## gaseous RhH(SH)Cl3
ωB97M-V//ωB97X-D3(BJ) results
remark: a species has a lower, rearranged form
ground-state spin multiplicity (2S+1): 3